{"compound": "elementary step CH2C(O)O* + * → CHC(O)O* + H* on Ru(10-11)", "method": "rev-vdW-DF2", "remark": "not checked against measurements", "ΔrE for separately adsorbed species [eV]": 0.08}